Calculated properties

* Hg₃ZnSSeTe₂ (Cm): r²SCAN ρ_calc 7.240 g cm⁻³, mean distance to the closest neighbouring atom 2.540 Å, lattice parameter along the a axis 8.760 Å, unit cell dimension b 8.831 Å, lattice parameter c 7.522 Å, cell angle beta (conventional cell) 125.5 °